- Pt₂Br₃F₅ (P2₁), atoms: as cut: G0W0 from r2SCAN theoretical Eg^G₀W₀ 2.80 eV
- Ti₃Ta₂WO₁₄ (P2₁/m): G0W0 from r2SCAN theoretical Eg^G₀W₀ 2.72 eV
- Cd3TeS2 (Fdd2): G0W0 from r2SCAN theoretical Eg^G₀W₀ 1.91 eV
- KNa₃Pt₄As₄S₈ (P1), against: InP: G0W0 from r2SCAN theoretical Eg^G₀W₀ 2.65 eV
- Ca₂HfO₄ (P-62m): G0W0 from r2SCAN theoretical Eg^G₀W₀ 5.49 eV
- LiSbO₂ (C2/c): G0W0 from r2SCAN theoretical Eg^G₀W₀ 3.58 eV
- Al₄Ge₃Sb₄SiO₂₄ (Cmm2): G0W0 from r2SCAN theoretical Eg^G₀W₀ 4.96 eV
- K₂AlICl₄ (Pbcm): G0W0 from r2SCAN theoretical Eg^G₀W₀ 6.11 eV
- (H₃O)Cd(HCl)Cl₂F (C2/m): G0W0 from r2SCAN theoretical Eg^G₀W₀ 6.02 eV
- KSi (I4₁/acd): G0W0 from r2SCAN theoretical Eg^G₀W₀ 2.21 eV
- CsPb₅ScO₁₂ (C2/m): G0W0 from r2SCAN theoretical Eg^G₀W₀ 2.09 eV
- LiBiTeO₆ (P4₂nm): G0W0 from r2SCAN theoretical Eg^G₀W₀ 1.95 eV
- Ba₃V₂O₈ (R-3m): G0W0 from r2SCAN theoretical Eg^G₀W₀ 6.15 eV; vs experiment: optical gap = 4.0 eV (rhombohedral, fundamental absorption boundary, optical absorption)
- Ra₂PO₂N₂H (P2₁2₁2₁): G0W0 from r2SCAN theoretical Eg^G₀W₀ 5.08 eV
- Rb4NaLi3O4 (Cm): G0W0 from r2SCAN theoretical Eg^G₀W₀ 4.56 eV
- TlAsO₄ (Cmcm): G0W0 from r2SCAN theoretical Eg^G₀W₀ 2.41 eV